Calculated properties

crystal & space group & system & functional & remark & result \\
\hline
Zr$_{3}$NbC$_{4}$ & Cmmm & - & DFT-r2SCAN & - & electron-phonon coupling strength λ 0.469; electron mean free path λ (300 K) 7.708 nm \\
BaAuSi & Pmma & fixed SrAuSi cell & DFT-PBEsol & - & electron-phonon coupling strength λ 0.369; electron mean free path λ (300 K) 8.850 nm \\
W$_{2}$Mo & Cmmm & - & DFT-r2SCAN & - & electron-phonon coupling strength λ 0.305; electron mean free path λ (300 K) 15.64 nm \\
AgTaNb$_{2}$W$_{4}$ & C2/m & - & DFT-r2SCAN & - & electron-phonon coupling strength λ 0.585; electron mean free path λ (300 K) 4.637 nm \\
V$_{2}$CSi & Pmn2$_{1}$ & fixed Mo$_{2}$CSi cell & DFT-r2SCAN & - & electron-phonon coupling strength λ 0.364; electron mean free path λ (300 K) 3.584 nm \\
TaMo & Cmme & - & DFT-PBEsol & - & electron-phonon coupling strength λ 0.365; electron mean free path λ (300 K) 10.97 nm \\
Ba$_{2}$Ag$_{3}$P & Pmm2 & - & DFT-r2SCAN & - & electron-phonon coupling strength λ 0.348; electron mean free path λ (300 K) 7.071 nm \\
Cu2In & Fd-3m & - & DFT-PBEsol & doubtful: two programs disagree under PBEsol & electron-phonon coupling strength λ 0.256 \\
Ru$_{3}$PtAl$_{4}$ & Pmmm & fixed Ru$_{3}$NiAl$_{4}$ cell & DFT-PBEsol & - & electron-phonon coupling strength λ 0.257; electron mean free path λ (300 K) 12.90 nm \\
Ta$_{2}$CN & Cmc2$_{1}$ & - & DFT-PBEsol & - & electron-phonon coupling strength λ 0.437; electron mean free path λ (300 K) 5.218 nm \\
NbAu & Pmma & fixed NbPt cell & DFT-PBEsol & - & electron-phonon coupling strength λ 0.337; electron mean free path λ (300 K) 7.182 nm \\
TiIrCuAl & F-43m & - & DFT-r2SCAN & - & electron-phonon coupling strength λ 0.817; electron mean free path λ (300 K) 1.994 nm \\
WIr$_{2}$ & Cmcm & - & DFT-PBEsol & - & electron-phonon coupling strength λ 0.351; electron mean free path λ (300 K) 7.562 nm \\
Ca$_{2}$PdAu & Fm$\bar{3}$m & - & DFT-r2SCAN & - & electron-phonon coupling strength λ 0.349; electron mean free path λ (300 K) 11.55 nm \\
IrPdSi$_{2}$ & Pmn2$_{1}$ & - & DFT-r2SCAN & - & electron-phonon coupling strength λ 0.495; electron mean free path λ (300 K) 5.386 nm \\
Ti3LiAl2 & Cmmm & on the lattice of Ti3ZnAl2 & DFT-r2SCAN & - & electron-phonon coupling strength λ 0.445; electron mean free path λ (300 K) 3.405 nm \\